Simulation summary

Hf3Y4Si3O18 (Cm), constrained to the Y4Hf3Ti3O18 lattice / AM05 / calculated smallest direct gap: 3.523 eV
Chevrel-phase Mo3Te4 / PET-OMat-S (machine-learned potential) / shear modulus (Hill average): 17.47 GPa / Young's modulus (Hill average): 45.22 GPa / elastic constant C11: 54.31 GPa / elastic constant C12: 18.67 GPa / elastic constant C13: 30.78 GPa / elastic constant C33: 67.80 GPa
Li2EuGeS4 (I-42m), +0.75% biaxial strain in the (100) plane / M05-2X / magnetic moment: 0.9 μB/atom
LuY4P5 (I4/m) / WC / density of states within about 0.2 eV of the Fermi level: 0.113 states/eV per atom
C26H10N4 (P-1), external pressure of 4 GPa / HSE06+D3(BJ) / calculated smallest direct gap: 0.888 eV
AsOF (Pnma) / rev-vdW-DF2 / volume: 15 Å³/atom
HgLi2Br4 (Ama2) / HSE06 / energy relative to the I-42m order: 16.38 meV/atom
CsK2MnO4 (I-42m) / RS-DDH / magnetic moment: 0.2 μB/atom